Simulation summary

tetragonal ZrPtIn5 (P4/mmm, no. 123), copper-on-platinum substitution (CuPt), 1 in 4 by hybrid DFT (HSE06) (remark: doubtful: it includes the strain energy of another functional's geometry) => substitutional energy 1.94 eV
Cu2ZnSnS4 (I-42m), Hf substituting for Sn, 1 in 4 by DFT (r2SCAN) => substitutional energy -2.99 eV
trigonal Pt2In3 (P-3m1, no. 164), lithium-on-indium substitution (LiIn) (11-fold site), 1 in 18 by hybrid DFT (HSE06) (remark: doubtful) => substitutional energy -0.15 eV
monoclinic Ga5Al3As7Sb (Pm, no. 6), tin-on-aluminum substitution (SnAl) (site 1 of 3), 1 in 6 by hybrid DFT (HSE06) (remark: doubtful) => substitutional energy 2.02 eV
hexagonal Pd6InSb (P-6m2, no. 187), lead-on-indium substitution (PbIn), 1 in 6 by BEEF-vdW (remark: doubtful: it includes the strain energy of another functional's geometry) => substitutional energy 0.83 eV
Zr2Ag3 (I4/mmm), V substituting for Zr, 1 in 10 by DFT (PBEsol) => substitutional energy 1.34 eV
tetragonal WPt6Ag (P4/mmm, no. 123), magnesium-on-silver substitution (MgAg), 1 in 4 by MS-PBEl (remark: doubtful: it includes the strain energy of another functional's geometry) => substitutional energy -2.44 eV
orthorhombic BaInSb (Pnma, no. 62), silicon-on-antimony substitution (SiSb), 1 in 8 by DFT (r2SCAN) => substitutional energy 1.50 eV
3R-AgInO2, thallium-on-indium substitution (TlIn), 1 in 7 by r²SCAN+SOC => substitutional energy 2.89 eV
hexagonal Y2RhSi3 (P63/mmc, no. 194), calcium-on-yttrium substitution (CaY) (next to 12 Si), 1 in 8 by DFT (PBEsol) => substitutional energy 1.14 eV
Ca2Nb3O8 (C2/m), Bi substituting for Nb (site 2 of 2), 1 in 6 by r²SCAN+SOC (remark: doubtful: it includes the strain energy of another functional's geometry) => substitutional energy 4.84 eV
orthorhombic Ta3Mo13 (Amm2, no. 38), hafnium-on-tantalum substitution (HfTa) (site 1 of 2), 1 in 6 by r²SCAN+SOC (remark: doubtful: it includes the strain energy of another functional's geometry) => substitutional energy 0.32 eV